Simulation summary

RbKMgCl4 (I4mm) by PBEsol -> average volume per atom 27.5 Å3/atom
AgAl3P2Te2 (P-4m2) by PET-MAD-S 1.6 (machine-learned potential) -> average volume per atom 25.2 Å3/atom